Calculated properties

* SiB6 [#166]: PBE bulk modulus B 176 GPa